Simulation summary

[PBE+D3(BJ)] NbPI (P-6m2): minimum optical phonon frequency ω_min at the Γ point (imaginary modes negative) = 22.93 cm-1